Simulation summary

compound; system; method; remark; result
SiH3Br adsorbate on W(110); -; rev-vdW-DF2; "this method missed its lab check; some starts fell apart, so it may be short-lived"; "Ead (negative = bound) -2.77 eV; ΔEf (vs. SiH4(g), HBr(g), H2(g)) -3.51 eV"
polar orthorhombic (Pca21) HfO2 with W on 6.25% of the cation sites and compensating vacancies on 3.12% of the cation sites; stress-free, one quasi-random Hf29W2O64 cell, uniform polarization reversal with oxygen crossing the cation planes, through Pbcm; LDA; "the same calculation in r2SCAN+rVV10 missed its lab check; real films switch at far lower fields"; "homogeneous-switching coercive field from the path's steepest slope, forward 20.5 MV/cm; theoretical intrinsic coercivity from the steepest slope of the polarization-reversal path, backward 22.2 MV/cm"
gas-phase ligand exchange TiCpCl3 + Si2H6 → TiHCpCl2 + SiH3SiH2Cl; -; transition-state theory with Eckart tunneling on PBE0-D3(BJ)//ωB97X-D3(BJ); not checked against measurements; "log10 rate constant (cm3 molecule-1 s-1, 100 °C, high-P limit) -29.4; log10 rate constant (cm3 molecule-1 s-1, 200 °C, high-P limit) -26.5; log10 rate constant (cm3 molecule-1 s-1, 300 °C, high-P limit) -24.6; log10 rate constant (cm3 molecule-1 s-1, 400 °C, high-P limit) -23.3"
gas-phase dissociation ZnEt2(AsH3)⁺ → ZnEt(AsH3) + C2H5⁺; -; ωB97M-V//ωB97X-D3(BJ); not checked against measurements; D(0 K) 3.26 eV
polar orthorhombic (Pca21) Hf0.25Zr0.75O2 with uncompensated vacancies on 1.56% of the O sites; stress-free, one quasi-random Zr24Hf8O63 cell, uniform polarization reversal with the polar and spacer layers swapping roles; HSE06 on r2SCAN+rVV10 geometries; -; calculated bandgap (at the transition state) 2.27 eV
unsupported ultrathin film of rutile-phase TiO2 (P42/mnm) consisting of 6 cation planes parallel to (100); (2×2) surface cell of 54 Å², 1 NH3 adsorbed per side; r2SCAN on r2SCAN+rVV10 geometries; "not checked against measurements; sensitive to the arrangement of H"; magnitude of the vacuum-level offset between the two faces 0.01 eV
surface reaction CH3CH2CH2CH2_ads → CH3CH2CHCH2_ads + H_ads on single-crystal Rh(111); -; rev-vdW-DF2; -; "C–H distance in the transition state, breaking bond 1.48 Å; imaginary frequency of the transition state (magnitude, rigid slab) 817 cm⁻¹; Bader charge on the adsorbate in the transition state (net) -0.06 e; ΔZPE‡ (forward) -0.14 eV"
gaseous MoCl2(PMe3)2⁻; doublet, anion of: dichlorobis(trimethylphosphine)molybdenum; ωB97X-D3(BJ); a ground state's spin is unsure; "widest angle at molybdenum between Mo–Cl and Mo–P bonds 122 °; angle subtended at Mo by two P atoms 88 °"